Calculated properties

HSE06+D3(BJ) predicts that SSb4Te2 (R-3m) has a computed E_LUMO − E_HOMO of 0.098 eV.

Experiment gives ScOCl (Pmmn) a formation enthalpy of -957.3 kJ/mol, or -3.307 eV/atom (298 K). r2SCAN+rVV10 gives scandium oxide chloride (Pmmn) a formation energy of -3.34 eV/atom.

LDA gives AgAuCuPd (P4mm) a density of states within about 0.2 eV of the Fermi energy of 0.304 states/eV per atom and a Fermi velocity averaged over the Fermi surface of 8.682 10⁵ m/s.

GGA-PBEsol gives a neutral As-site vacancy (V_As) (site 3 of 4) in AlAs6In5 (R3) (48-atom cell, μ_i = μ_i(pure element)) (remark: doubtful) a formation energy of 2.09 eV.

PET-MAD-S 1.6 (machine-learned potential) predicts that BiSSc2 (C2/m) has a VRH shear modulus G of 47.30 GPa, an E_VRH of 118.2 GPa, a ν_VRH of 0.249, a longitudinal sound speed in the polycrystalline material of 4.729 km/s, a speed of sound (shear waves, polycrystal) of 2.733 km/s and an elastic Debye temperature θ_D of 323.9 K.

GGA-PBEsol predicts that a neutral H interstitial in Ga3AlAs2Sb2 (P1) (32-atom cell, from the pure elements) has a formation energy of 1.18 eV.

GGA-PBEsol gives IrGeP (Pmn21) a computed band gap of 0.00 eV.

HSE gives a neutral Ta-on-Ti antisite defect (Ta_Ti) in B6TaTi2 (P-31m) (54-atom supercell) a density of states within about 0.4 eV of the Fermi energy of 0.188 states/eV per atom.

LDA predicts that the (100) CoTi4 surface (I4/m) (3.5 Å thick film) has a workfunction of 3.54 eV.

MACE-MPA-0 (machine-learned potential) gives the (010) GeRhSc2Si surface (C2/m) (8.0 Å thick film) a surface energy per unit area of 1.65 J m⁻².

r²SCAN gives a neutral Al vacancy (5-fold site) in La2Zn4Al3Si (P-4m2) (40-atom cell) a density of states within about 0.4 eV of the Fermi energy of 0.307 states/eV per atom.

r2SCAN+D3(BJ) predicts that a two-dimensional (2D) nanosheet of hafnium tungstate (P-3m1) (1 ML) has a computed band gap of 4.37 eV.